Relaxed structures from a DFT study of SiHI adsorbed on Ru/Si-terminated CsCl-type RuSi(110) precovered with 14.4 Si per nm²

They can include metastable forms and reference structures, such as a clean host or a free molecule. Learned potentials proposed many of the starting structures, and made any amorphous part.

A slab (HIRu32Si47), relaxed in rev-vdW-DF2 with the first 32 atoms held:
81
Lattice="10.1525 0 0 -3.3842 9.5719 0 0 0 25" pbc="T T F"
Ru 0.846 1.196 6
Si 3.384 1.196 6
Ru 5.922 1.196 6
Si 8.46 1.196 6
Si 0 3.59 6
Ru 2.538 3.59 6
Si 5.076 3.59 6
Ru 7.614 3.59 6
Ru -0.846 5.982 6
Si 1.692 5.982 6
Ru 4.23 5.982 6
Si 6.768 5.982 6
Si -1.692 8.375 6
Ru 0.846 8.375 6
Si 3.384 8.375 6
Ru 5.922 8.375 6
Si 0 0 8.072
Ru 2.538 0 8.072
Si 5.076 0 8.072
Ru 7.614 0 8.072
Ru -0.846 2.393 8.072
Si 1.692 2.393 8.072
Ru 4.23 2.393 8.072
Si 6.768 2.393 8.072
Si -1.692 4.786 8.072
Ru 0.846 4.786 8.072
Si 3.384 4.786 8.072
Ru 5.922 4.786 8.072
Ru -2.538 7.179 8.072
Si 0 7.179 8.072
Ru 2.538 7.179 8.072
Si 5.076 7.179 8.072
Ru 0.852 1.195 10.138
Si 3.414 1.24 10.139
Si -0.039 3.534 10.148
Ru 2.557 3.592 10.13
Ru 7.601 3.591 10.122
Ru -0.866 5.987 10.147
Ru 4.242 5.989 10.144
Si -1.665 8.404 10.144
Ru 0.847 8.374 10.121
Ru 5.939 8.377 10.131
Si 8.418 1.138 10.165
Ru 5.9 1.207 10.182
Si 5.09 3.622 10.173
Si 1.656 5.931 10.156
Si 6.796 6.016 10.169
Si 3.364 8.323 10.163
Si 0.032 0.033 12.203
Ru 2.649 0.137 12.191
Ru 9.141 2.242 12.179
Si 1.679 2.364 12.169
Si 6.699 2.461 12.168
Ru 0.746 4.602 12.176
Si -1.666 4.754 12.179
Si 3.418 4.841 12.195
Ru 6.014 4.88 12.233
Ru 2.384 7.027 12.2
Si 5.116 7.136 12.185
Si -0.025 7.193 12.167
Ru 4.163 9.356 12.221
Si 1.74 9.503 12.185
Ru 4.235 2.593 12.321
Ru -2.46 7.349 12.263
Si 4.143 1.081 14.263
Si -0.143 1.311 14.432
Si 7.828 2.108 14.395
Si -0.237 5.226 14.399
Si 7.69 5.986 14.41
Si 3.221 6.155 14.432
Si 6.411 0.239 14.458
Si 1.045 3.32 14.475
Si 3.374 3.598 14.536
Si 1.085 7.159 14.461
Si 4.61 8.075 14.493
Si 7.105 8.343 14.548
Si -0.669 8.828 14.504
Si 6.513 4.041 14.581
Si 4.927 3.694 16.252
H 5.191 2.498 17.108
I 4.631 5.628 17.789

A slab (HIRu32Si47), relaxed in rev-vdW-DF2 with the first 32 atoms held:
81
Lattice="10.1525 0 0 -3.3842 9.5719 0 0 0 25" pbc="T T F"
Ru 0.846 1.196 6
Si 3.384 1.196 6
Ru 5.922 1.196 6
Si 8.46 1.196 6
Si 0 3.59 6
Ru 2.538 3.59 6
Si 5.076 3.59 6
Ru 7.614 3.59 6
Ru -0.846 5.982 6
Si 1.692 5.982 6
Ru 4.23 5.982 6
Si 6.768 5.982 6
Si -1.692 8.375 6
Ru 0.846 8.375 6
Si 3.384 8.375 6
Ru 5.922 8.375 6
Si 0 0 8.072
Ru 2.538 0 8.072
Si 5.076 0 8.072
Ru 7.614 0 8.072
Ru -0.846 2.393 8.072
Si 1.692 2.393 8.072
Ru 4.23 2.393 8.072
Si 6.768 2.393 8.072
Si -1.692 4.786 8.072
Ru 0.846 4.786 8.072
Si 3.384 4.786 8.072
Ru 5.922 4.786 8.072
Ru -2.538 7.179 8.072
Si 0 7.179 8.072
Ru 2.538 7.179 8.072
Si 5.076 7.179 8.072
Ru 0.827 1.206 10.145
Si 3.424 1.234 10.145
Ru 5.918 1.192 10.137
Ru 2.542 3.588 10.126
Ru 0.873 8.338 10.126
Si 3.376 8.33 10.148
Si -1.669 8.407 10.128
Ru 5.92 8.38 10.121
Si 8.427 1.168 10.171
Si -0.029 3.553 10.157
Si 5.092 3.61 10.164
Ru 7.575 3.611 10.156
Si 1.671 5.937 10.188
Ru -0.863 5.981 10.153
Ru 4.244 5.968 10.171
Si 6.778 6.023 10.166
Ru 2.636 0.048 12.147
Si 1.738 9.531 12.13
Si 0.03 0.061 12.204
Si 1.723 2.341 12.162
Ru 9.146 2.304 12.229
Si 6.731 2.401 12.241
Ru 4.281 2.491 12.213
Ru 0.763 4.616 12.199
Si -1.668 4.75 12.176
Si 3.375 4.76 12.202
Si -0.012 7.195 12.168
Si 5.078 7.196 12.201
Ru -2.505 7.344 12.208
Ru 4.153 9.44 12.196
Ru 6.011 4.927 12.338
Ru 2.455 7.021 12.283
Si 7.49 5.861 14.188
Si 6.588 0.584 14.416
Si 4.239 0.942 14.38
Si -0.061 1.329 14.447
Si 1.206 3.307 14.421
Si -0.323 5.059 14.441
Si 1.085 6.923 14.488
Si 4.714 8.412 14.505
Si 7.188 8.369 14.479
Si -0.563 8.684 14.462
Si 8.004 2.439 14.556
Si 3.558 3.111 14.557
Si 3.431 6.49 14.579
Si 5.171 4.783 14.693
Si 6.842 3.86 16.137
H 7.662 4.714 17.056
I 5.915 2.12 17.734

A slab (HIRu32Si47), relaxed in rev-vdW-DF2 with the first 32 atoms held:
81
Lattice="10.1525 0 0 -3.3842 9.5719 0 0 0 25" pbc="T T F"
Ru 0.846 1.196 6
Si 3.384 1.196 6
Ru 5.922 1.196 6
Si 8.46 1.196 6
Si 0 3.59 6
Ru 2.538 3.59 6
Si 5.076 3.59 6
Ru 7.614 3.59 6
Ru -0.846 5.982 6
Si 1.692 5.982 6
Ru 4.23 5.982 6
Si 6.768 5.982 6
Si -1.692 8.375 6
Ru 0.846 8.375 6
Si 3.384 8.375 6
Ru 5.922 8.375 6
Si 0 0 8.072
Ru 2.538 0 8.072
Si 5.076 0 8.072
Ru 7.614 0 8.072
Ru -0.846 2.393 8.072
Si 1.692 2.393 8.072
Ru 4.23 2.393 8.072
Si 6.768 2.393 8.072
Si -1.692 4.786 8.072
Ru 0.846 4.786 8.072
Si 3.384 4.786 8.072
Ru 5.922 4.786 8.072
Ru -2.538 7.179 8.072
Si 0 7.179 8.072
Ru 2.538 7.179 8.072
Si 5.076 7.179 8.072
Ru 0.847 1.197 10.142
Si 3.414 1.24 10.139
Si -0.042 3.535 10.15
Ru 2.555 3.591 10.131
Ru 7.602 3.591 10.12
Ru -0.867 5.988 10.147
Ru 4.237 5.99 10.144
Si -1.665 8.404 10.146
Ru 0.85 8.369 10.125
Ru 5.942 8.376 10.132
Si 8.419 1.14 10.169
Ru 5.9 1.205 10.176
Si 5.09 3.623 10.171
Si 1.658 5.93 10.162
Si 6.797 6.018 10.165
Si 3.366 8.321 10.159
Si 0.028 0.038 12.206
Ru 2.65 0.133 12.189
Ru 9.131 2.248 12.191
Si 1.682 2.363 12.169
Si 6.699 2.454 12.168
Ru 0.743 4.604 12.177
Si -1.669 4.759 12.182
Si 3.42 4.834 12.209
Ru 6.01 4.877 12.217
Ru 2.39 7.025 12.214
Si 5.118 7.134 12.186
Si -0.023 7.187 12.17
Ru 4.16 9.355 12.212
Si 1.74 9.504 12.175
Ru 4.24 2.585 12.312
Ru -2.463 7.349 12.268
Si 4.141 1.07 14.257
Si 6.415 0.262 14.447
Si -0.173 1.322 14.442
Si 7.805 2.148 14.422
Si -0.22 5.23 14.405
Si 7.716 6.01 14.421
Si 3.227 6.141 14.449
Si 1.046 3.312 14.466
Si 3.38 3.529 14.541
Si 1.093 7.167 14.467
Si 4.601 8.085 14.486
Si 7.097 8.359 14.548
Si -0.674 8.831 14.508
Si 6.492 4.097 14.575
Si 4.902 3.853 16.257
H 4.636 5.06 17.102
I 5.48 1.997 17.811
